Calculated properties

Compound  Symmetry  Functional  Remark  Result  experiment
ordered HfZr0.5Ti0.5Si  Fmm2, No. 42  PBEsol  -  density of electronic states g(E) within roughly 0.2 eV on either side of the Fermi level 0.487 states/eV per atom; modulus of rigidity (Hill average) 98.64 GPa; E_Hill 240.7 GPa; directionally averaged bare plasma frequency 3.336 eV; ρ × λ (directional average) 18.52 10⁻¹⁶ Ω m²; ν_VRH 0.220  -
Rh3CuAl4  P4/mmm, No. 123  r2SCAN+SOC  -  density of electronic states g(E) within roughly 0.2 eV on either side of the Fermi level 0.213 states/eV per atom  -
AlB2-type HfB2  P6/mmm  PBEsol  doubtful  electrical resistivity at 300 K 4.7 μΩ-cm  resistivity = 10 μΩ cm
V4Ni  C2/m, No. 12  PBEsol  without LO-TO splitting  highest-frequency Γ mode without LO–TO splitting 298 cm-1  -
WTaAl6  C2/m, No. 12  PBEsol  -  Debye temperature ΘD from the average sound velocity 483.8 K  -
BeMn2O8  P-3m1, No. 164  r2SCAN+D3(BJ)  without LO-TO splitting  highest-frequency Γ mode without LO–TO splitting 1051 cm-1  -
α-diplatinum silicide  -  r2SCAN  -  density of electronic states g(E) within roughly 0.2 eV on either side of the Fermi level 0.237 states/eV per atom; mean Fermi speed 11.16 10⁵ m/s; directionally averaged bare plasma frequency 7.363 eV; basal-plane Drude plasma energy ħω_p 6.166 eV; free-carrier plasma energy in the c direction 9.306 eV; ρ × λ (directional average) 11.01 10⁻¹⁶ Ω m²  -
Nb6RuAlC4  P-6m2, No. 187  PET-MAD-S 1.6 (machine-learned potential)  -  single-crystal elastic constant C44 59.61 GPa; ν_VRH 0.317; longitudinal sound speed in the polycrystalline material 6.556 km s⁻¹; transverse acoustic velocity vT in polycrystalline form 3.394 km s⁻¹; Debye temperature ΘD from the average sound velocity 477.3 K  -